Calculated properties

dielectric-dependent PBE0 run on amorphous Zr0.8La0.2O1.9 on GaN (remark: a learned potential made the glass) finished: calculated electronic band gap of the insulating layer = 5.71 eV
r2SCAN+rVV10 run on rhombohedral MgB9N(0001) on top of hexagonal MoSe2(0001) finished: work of separation per unit area = 0.581 J/m², d_min (film–substrate) = 2.22 angstrom, interface dipole barrier = -0.158 eV